Calculated properties

Task: estimate the HSE06 (relaxed in HSE06) result for interstitial F in amorphous In-Ga-Zn oxide (In:Ga:Zn = 5:1:6) (at a site where it rests at charge -1 as a fluoride ion, with F bonded to Ga at 2.02 Å, In at 2.33 Å, Zn at 2.45 Å, Fermi level at the conduction band minimum, against ½F2) (remark: a learned potential made the glass; not checked against measurements; one site in one model; includes a lasting rearrangement of the glass).
Answer: formation energy (charge -1) -3.13 eV

Q: What does r2SCAN+rVV10//rev-vdW-DF2 give for AlHF adsorbed on Pt(111) (remark: the same calculation in rev-vdW-DF2 missed its lab check; some starts fell apart, so it may be short-lived)?
A: The formation energy (against Al(s) and HF(g)) is -2.88 eV.

Q: What does optB88-vdW//rev-vdW-DF2 give for SiH₂CH₃ adsorbed on (100)-oriented, Co/Si-terminated CoSi after prior adsorption of 3.4 CH₂CHCH₂ per nm² (lateral cell area: 1.17 nm²) (remark: the same calculation in rev-vdW-DF2 missed its lab check on clean surfaces; the layer rearranges into a higher form than its reference, and a lower one may exist)?
A: The formation energy (against CH4(g), SiH4(g) and H2(g)) is -0.25 eV and the change in adsorption energy from the clean surface (positive if weaker) is 0.61 eV.

Task: estimate the HSE06 hybrid DFT result for Ni on Si's site near the interface of pseudomorphic Si0.75Ge0.25 on Si(001) (2.1 Å into the Si0.75Ge0.25 from interface 1, at a site bonded to 4 Si, Fermi level at the VBM of Si0.75Ge0.25, against fcc Ni and Si) (remark: one site in one model; a hybrid's energy for a metal is a doubtful reference; not checked against measurements).
Answer: formation energy (charge +1) 2.00 eV, formation energy (charge 0) 1.82 eV, formation energy (charge -1) 2.22 eV and formation energy (charge -2) 3.01 eV